Simulation summary

Task: estimate the r2SCAN+D3(BJ)-ATM+SOC result for a (100)-oriented surface of monoclinic Zr3Nb2N5 (space group C2/m, No. 12) (18.4 Å film).
Answer: density of states within about 0.2 eV of the Fermi energy 0.304 states/eV per atom